Formula; System; Functional; Remark; Activation barrier relative to the adsorbed reactant [eV]
the reaction Ni(dmap)* → Ni(CH3N(CH3)CH2C(CH3)O)* + H* on Ni/Si-terminated NiSi(111); dmap: 1-dimethylamino-2-propoxide; optB88-vdW//rev-vdW-DF2; "the same calculation in rev-vdW-DF2 missed its lab check; the barrier may be too low, as DFT didn't follow the whole path"; 1.85